Crystal, Case, Theory, Remark, Initial-state O 1s binding-energy shift (relative to its element's mean in the defect-free film) [eV], Initial-state O 1s binding-energy shift (relative to the same atom without the defect) [eV]
amorphous InGaZnO4 with a low mass density of 5.53 g cm⁻³, "O atom (bonded to 2 In and 1 Ga; 2.93 Å from the defect) at interstitial H (charge +1; as a hydroxyl; nearest metals In at 2.6 Å, In at 2.6 Å, Ga at 2.8 Å, Zn at 3.1 Å and In at 3.1 Å)", r2SCAN, "not checked against measurements; a learned potential made the glass; includes a lasting rearrangement of the glass; without the cell's charged background, about 0.2 eV higher per unit of positive charge; with the core hole its sign may differ", -0.14, -0.23